| compound | symmetry | system | method | surface energy [J/m²] |
|---|---|---|---|---|
| Gd<sub>2</sub>Fe<sub>3</sub>Ni<sub>7</sub>(11-2) surface | C2/m, No. 12 | - | r2SCAN meta-GGA | 2.0 |
| Zr2CBr2 | P-3m1 | (0001) surface | r2SCAN+D4 | 0.1 |
| Zn<sub>2</sub>P<sub>2</sub>S(112) surface | I-4m2, No. 119 | - | r2SCAN meta-GGA | 0.6 |
| KSr<sub>2</sub>As(0001) surface | R-3m, No. 166 | - | r2SCAN+rVV10 | 0.2 |
| SiSe<sub>2</sub>(101) surface | I-42d, No. 122 | - | r2SCAN+rVV10 | 0.7 |
| Be2AlF7 | P312 | (11-20) surface | r2SCAN meta-GGA | 0.7 |
| tetrataenite (FeNi) | - | (001) surface | r2SCAN meta-GGA | 2.6 |
| ScTi<sub>2</sub>Ru<sub>3</sub>(131) surface | Cmmm, No. 65 | - | r2SCAN meta-GGA | 2.6 |
| TiBeB | P63/mmc | (10-12) surface | r2SCAN meta-GGA | 2.7 |
| Sc<sub>2</sub>SiBSe(01-18) surface | R3m, No. 160 | - | GGA-PBEsol | 1.2 |
| Ag<sub>2</sub>CdGeO<sub>4</sub>(001) surface | I-4, No. 82 | - | r2SCAN meta-GGA | 0.6 |
| NaIn<sub>2</sub>S<sub>3</sub>(011) surface | Immm, No. 71 | - | r2SCAN+rVV10 | 0.4 |